Calculated properties

Q: What does hybrid DFT (HSE06) give for BiSbF7 [P1]?
A: The computed lowest direct bandgap is 5.81 eV, the computed energy gap including spin-orbit interaction is 5.23 eV, the ρ is 4.42 g/cc and the E_hull (compound itself excluded from the hull) is -2 meV per atom.

Task: estimate the DFT (r2SCAN) result for a (201)-oriented orthorhombic C3Ce2Ta2 surface [Cmmm].
Answer: surface energy σ 1.13 J/m2